crystal; case; method; remark; result
bare (110) face of tungsten; reaction WCl5 → WCl4* + Cl*, cell footprint 1.13 nm², gas pressure set to 10 Pa; transition-state theory on optB88-vdW//r²SCAN+rVV10; "r2SCAN+rVV10 missed its lab check on sticking probabilities; a lower, reacted state exists; an upper limit; no saddle was found"; "log10 of the net rate per site in s⁻¹, ignoring competing reactions (150 °C) 4.1; log10 of the net rate per site in s⁻¹, ignoring competing reactions (250 °C) 4.1; log10 of the net rate per site in s⁻¹, ignoring competing reactions (350 °C) 4.0; log10 of the net rate per site in s⁻¹, ignoring competing reactions (450 °C) 4.0"
amorphous SiO2 with 4.1 OH per nm²; "reaction [CH3O3S]* + HfCp(NMe2)3 → NMe2* + [CH3O3S]Hf(C5H5)(NMe2)2 (HfCp(NMe2)3 = (cyclopentadienyl)tris(dimethylamido)hafnium) at a full inhibitor layer of methanesulfonic acid (bound by MeSO3H + OH* → CH3SO3* + H2O; 3.4 per nm²), 1.45 nm² cell, gas at 10 Pa"; transition-state theory on r²SCAN+rVV10; "not checked against measurements; an unconfirmed saddle; one patch of a glass that a learned potential made; the slab has a lower form; with estimated vibrations"; "log10 of the net rate per site in s⁻¹, ignoring competing reactions (150 °C) -13.4; log10 of the net rate per site in s⁻¹, ignoring competing reactions (250 °C) -11.8; log10 of the net rate per site in s⁻¹, ignoring competing reactions (350 °C) -10.7"